Q: What does PET-OMAD-S (machine-learned potential) give for tetragonal In₄As₃Sb in I4̄2m, No. 121 (remark: without LO-TO splitting)?
A: The top optical phonon is 215 cm-1.

Task: estimate the PET-OMAD-S (machine-learned potential) result for L21 YPd₂Sn (remark: without LO-TO splitting).
Answer: top optical phonon 174 cm-1